DFT results

According to r²SCAN, W3Mo5N8 (P-6m2) has an average volume per atom of 10 Å³/atom.
At the vdW-DF-C09 level, TiSi4C5 (I-4m2) shows an average volume per atom of 11 Å³/atom.